{"formula": "tetragonal Nb4AlSb2", "sg": "I4/mcm, no. 140", "xc": "r2SCAN meta-GGA", "R at λ = 450 nm [%]": 52, "R at λ = 550 nm [%]": 53, "R at λ = 633 nm [%]": 53, "R at λ = 650 nm [%]": 54}